amorphous InGaZnO4 (cooled at 270 K/ps), O atom (bonded to 3 In and 1 Zn; 3.36 Å from the defect) at an O vacancy holding two H (charge +2; as one H on metal and a hydroxyl; the missing O was bonded to 2 In and 2 Ga; nearest metals Ga at 1.8 Å, In at 2.0 Å, Ga at 2.4 Å, In at 2.6 Å and In at 3.7 Å)
functional: LAK on r²SCAN geometries
remark: such values missed their lab check; a learned potential made the glass; the sign means little, as η is near 1
¹⁷O quadrupole coupling C_Q (eQV_zz/h): 1.67 MHz